Calculated properties

1. amorphous-phase InGaZnO₄, O atom (bonded to 1 In, 2 Ga and 1 Zn; 3.19 Å from the defect) at an O vacancy holding one H (charge -1; as H on metal; the missing O was bonded to 1 In, 1 Ga and 1 Zn; nearest metals In at 1.5 Å, Ga at 1.6 Å, Ga at 2.6 Å, Ga at 3.5 Å and Ga at 3.6 Å): HSE06 on r2SCAN geometries (remark: such values missed their lab check; a learned potential made the glass; the structure isn't a minimum in HSE06; metals trap two of the electrons, and in HSE06 such forms are almost never as stable as charge +1) ¹⁷O C_Q -2.17 MHz